A sheet of BN (space group P-6m2) (2 layers) was studied in LDA (remark: doubtful), where its ionization potential equals 6.22 eV.
A (100) slab of orthorhombic GaAl4As5 (space group Imm2) (d_slab = 8.0 Å) was studied in PBEsol, where its surface energy equals 0.79 J/m2.